Computed values

We ran r2SCAN+rVV10 on Tl(NH3)2Br [C2/c] and found that its electron density of states mass is 2.1 m_e, its effective density of conduction states at 300 K is 7.8e+19 per cm³, its distance to the next conduction band is 0.51 eV, its hole mass is 3.7 m_e, its hole density of states mass is 7.0 m_e and its effective density of valence states at 300 K is 4.7e+20 per cm³.